PBEsol gives Ba3Mg2Cu2P4 in No. 164 a volume per atom of 23.3 A^3/atom.
HSE06 gives BaBe2As2 in No. 139 (same cell size and shape as BaBe2P2) a calculated min. direct gap of 0.586 eV.